Computed values

When a sheet of barium bismuth fluoride BaBi2F12 [#2] (thickness 1 layer) is calculated with HSE06+D3(BJ), the theoretical band-gap energy is 5.22 eV.